Calculated properties

| compound | space group | system | theory | result |
|---|---|---|---|---|
| LiSmTe$_{2}$ | #166 | - | SevenNet-l3i5 (machine-learned potential) | isotropic shear modulus μ (Hill approximation) 13.14 GPa; modulus of elasticity (Hill average) 34.85 GPa; C11 61.13 GPa; C12 26.18 GPa; C13 20.36 GPa; C33 48.61 GPa |
| LaCoIn$_{2}$Bi | #123 | - | PET-OMat-S (machine-learned potential) | isotropic shear modulus μ (Hill approximation) 23.07 GPa; modulus of elasticity (Hill average) 60.97 GPa; C11 137.1 GPa; C12 19.90 GPa; C13 28.91 GPa; C33 88.94 GPa |
| CoNiCuSn | #38 | 1 + 1 superlattice | PET-OMat-S (machine-learned potential) | isotropic shear modulus μ (Hill approximation) 58.27 GPa; modulus of elasticity (Hill average) 154.8 GPa; maximum phonon frequency at Γ (simulation cell) 252.1 cm⁻¹; Poisson's ratio from the Hill-averaged bulk and shear moduli 0.329; longitudinal sound velocity v$_{l}$ (polycrystalline) 4.925 km/s; polycrystalline shear wave velocity 2.489 km/s |
| HfNiGe | #187 | - | PET-OMat-S (machine-learned potential) | isotropic shear modulus μ (Hill approximation) 70.17 GPa; modulus of elasticity (Hill average) 181.8 GPa; C11 272.5 GPa; C12 115.5 GPa; C13 114.3 GPa; C33 156.3 GPa |